Calculated properties

[DFT (LDA)] Rh4NiIrAl6 (I4/mmm, #139): volume = 12.8 Å3/atom
[GFN1-xTB (tight binding)] WMoS3Se (P3m1) (remark: doubtful: it relaxed to a cell whose proportions differ from the given one's by over 8%): volume = 17.7 Å3/atom
[MACE-MPA-0+D3(BJ) (machine-learned potential)] ZrTiSe4Br4 (C2, #5): E_f = -1.18 eV per atom
[DFT (PBEsol)] RbSrTlCl6 (P312, #149): E_f = -1.64 eV per atom